Computed values

compound, symmetry, case, method, remark, result
bare W(110), -, "ordered monolayer of the phosphonic acid C4H11O3P (R-PO(OH)2 → RPO3* + H2, R = butyl), 3.54 molecules per nm², 1 per cell", rev-vdW-DF2, this kind of calculation missed its lab check, "monolayer thickness (top atom of the uncoated surface to top atom of the molecules, excluding H) 5.9 Å"
Si2N2O, "Cmc21, orthorhombic", "H_i-O_N associate, charge -1, spin 1/2, about C1 symmetry, nucleus: O with 2 Si at 1.66 to 1.76 Å, 1.76 Å from the atom with the most spin", PBEsol on HSE06 geometries, this charge is never the stable one, a_iso(¹⁷O) -80.1 MHz; A_dip(¹⁷O) (A∥ = A_iso + 2A_dip) -30.9 MHz; ¹⁷O nuclear quadrupole coupling e²Qq/h 3.33 MHz; Voronoi spin population of the atom 0.185 electrons